Ti (space group P6/mmm), (10-10) surface, 6.6 Å film; WC; electronic density of states near the Fermi level (within about 0.2 eV): 1.817 states/eV per atom
cesium monoxide (space group R-3m, rhombohedral), (11-20) facet, 6.4 Å thick film; PBE+D3(BJ); ionization potential (IP): 2.26 eV